Calculated properties

Formula & Symmetry & Method & Calculated bandgap energy [eV] \\
\hline
SrRhIrSi2 & I-4m2, no. 119 & r²SCAN & 0.00 \\